A Ca substitutional on Hf neighboring a S substitutional on O in monoclinic HfO₂ (charge -1, spin 1/2, on the O site with 3 Hf at a mean 2.08 Å, about C1 symmetry, nucleus: O with 3 Hf at 2.08 to 2.15 Å, 2.57 Å from the atom with the most spin) was studied in DD-PBE0 on HSE06 geometries (remark: this charge is never the stable one; the sign means little, as η is near 1), where its quadrupole coupling eQVzz/h of ¹⁷O equals -1.36 MHz.
Within DD-PBE0 on HSE06 geometries, an Al substitutional on Zr neighboring a C substitutional on O in monoclinic ZrO₂ (space group P2₁/c) (charge +2, spin 1/2, on the O site with 3 Zr at a mean 2.09 Å, about C1 symmetry, nucleus: O with 1 Al at 1.88 Å and 3 Zr at 2.19 to 2.30 Å, 2.72 Å from the atom with the most spin) (remark: the sign means little, as η is near 1) is found to have a quadrupole coupling eQVzz/h of ¹⁷O of 0.92 MHz.
Te on O's site in α-quartz SiO2 (space group P3221) (charge +1, spin 1/2, about C1 symmetry, nucleus: O with 2 Si at 1.61 to 1.62 Å, 2.97 Å from the atom with the most spin) was studied in r2SCAN on HSE06 geometries, where its quadrupole coupling eQVzz/h of ¹⁷O equals -5.32 MHz and its net spin on the atom (in its Voronoi cell) equals 0.016 electrons.
A vanadium substitutional on Al in α-Al₂O₃ (charge -1, spin 3/2, about C3 symmetry, nucleus: O with 3 Al at 1.81 to 1.96 Å and 1 V at 2.08 Å, 2.08 Å from the atom with the most spin, mean of 3 alike) was studied in r2SCAN on HSE06 geometries, where its quadrupole coupling eQVzz/h of ¹⁷O equals 2.38 MHz and its net spin on the atom (in its Voronoi cell) equals 0.037 electrons.